Simulation summary

Task: estimate the PBEsol on r2SCAN+rVV10 geometries result for a vacuum-separated Hf0.5Zr0.5O2 (110) slab containing 3 cation planes and constructed from the non-centrosymmetric orthorhombic structure (space group Pca2_1) (polar c axis, layer-by-layer Hf/Zr ordering, no adsorbates) (remark: not checked against measurements; it may have no barrier to the lower form; only metastable).
Answer: surface energy γ (mean of both faces) 1.82 J/m2, energy with respect to the bulk monoclinic (P21/c) phase 1448.4 meV per cation and absolute difference in E_vac between the top and bottom surfaces 0.05 eV